Computed values

tetragonal TaCu2SmSr2O8 in P4/mmm; r2SCAN shifted to the HSE06 gap; refractive index at 589 nm (across c): 2.48; refractive index at 589 nm (along c): 2.10
monoclinic Ti8Pb8O23 in Pm; r2SCAN+U; theoretical band gap: 0.2 eV
tetragonal Al3ZnLa in I-4m2; r2SCAN meta-GGA; quadrupole coupling size (Zn): 11.0 MHz; highest NQR line (Zn): 3.30 MHz
Li2USnCl8 in P-1; r2SCAN+U; nearest neighbours (Li–Cl): 2.34 Å; nearest neighbours (U–Cl): 2.60 Å; nearest neighbours (Sn–Cl): 2.77 Å